Computed values

clean Ir(111), surface Ir atom (bonded to H and 9 Ir, and to As of the adsorbate; 0.1 Å above the adsorbate-free surface's top heavy atom; one of 2 alike) beside reacted AsH3 (split into As (on Ir) and 3 × H (on Ir)), at a coverage of 0.98/nm² by r2SCAN on r2SCAN+rVV10 geometries (remark: other products may be lower) → Bader charge of Ir (ground state) -0.11 e, Bader charge of Ir (with the core hole, counting its charge) -0.25 e